First-principles data

tetragonal SnAl2Au2 in I4/mmm; DFT (r2SCAN); mean Bader charge (Au): -2.12 e; mean Bader charge (Al): 1.87 e; mean Bader charge (Sn): 0.51 e
orthorhombic IrNi5 in Cmmm; DFT (r2SCAN); site moments (Ir): 0.76 μB